Q: What does r2SCAN+rVV10 give for AgBaSe3Y (Cmcm, No. 63)?
A: The D_calc is 5.92 g/cm³, the energy relative to competing phases is -22 meV/atom and the cohesion energy is 4.79 eV per atom.

Q: What does r²SCAN give for the (010) facet of IrSeSn (P21/c, No. 14)?
A: The E_surf is 1.18 J m⁻².

Q: What does r²SCAN give for AlTaZn2 (P4/mmm, No. 123)?
A: The D_calc is 9.43 g/cm³, the energy relative to competing phases is 43 meV/atom, the cohesion energy is 3.83 eV per atom and the density of states at the Fermi level is 0.20 per eV per atom.

Task: estimate the RPBE result for the (010) facet of Ag2S2SnTe2Zn (Fmm2, No. 42) (remark: relaxed again to a volume 10% larger than its try's).
Answer: E_ads(H) from RPBE -0.26 eV